DFT results

crystal, space group, case, method, result
VMo3S8, "Pmm2, no. 25", "+1% biaxial strain parallel to (010), zero out-of-plane strain", PBE+D3(BJ), theoretical band gap 0.00 eV
ordered K0.5Na0.5Cl, "P-3m1, no. 164", +0.75% (0001) biaxial strain, DFT (LDA), theoretical minimum direct band gap 4.947 eV
Cu3Co, "Cmmm, no. 65", -, DFT-PBEsol, heat of formation 0.12 eV per atom
ordered ZrS1.75Se0.25, "Pm, no. 6", -, PBE+D3(BJ), heat of formation -1.62 eV per atom